Computed values

When hexagonal HfGa (P-6m2, no. 187) is calculated with DFT-PBE (remark: without LO-TO splitting), the highest-frequency Γ mode without LO–TO splitting is 214 cm-1.
We ran SevenNet-0 (machine-learned potential) on Cd2SeTe (Pmn21) (remark: without LO-TO splitting) and found that its highest-frequency Γ mode without LO–TO splitting is 161 cm-1.
We ran GFN1-xTB (tight binding) on monoclinic NbWS4 (Cm, no. 8) (remark: without LO-TO splitting) and found that its highest-frequency Γ mode without LO–TO splitting is 399 cm-1.
When InBNP (P3m1) (at 4 GPa) is calculated with PET-OMat-S (machine-learned potential) (remark: without LO-TO splitting), the highest-frequency Γ mode without LO–TO splitting is 947 cm-1.